1. HgCs<sub>2</sub>Ge (Cmcm): r2SCAN meta-GGA crystal density 5.40 g cm⁻³, energy relative to competing phases 29 meV per atom, cohesion energy 1.68 eV atom⁻¹
2. Ga<sub>2</sub>Ni<sub>4</sub>Hf<sub>4</sub>SbAs (I-4): r2SCAN meta-GGA G-modulus 86 GPa, tensile modulus 216 GPa
3. Na2BaO (P4/nmm), (110) surface: r2SCAN meta-GGA vacuum work function 2.14 eV
4. MoKO<sub>2</sub> (R-3m), double counting: following, bands: r2scan, kelvin: 600, wavelength: 633: r²SCAN+DMFT at 600 K with no U on the anions, paramagnetic, at long wavelengths long-wavelength index of refraction from dynamical mean-field theory 2.39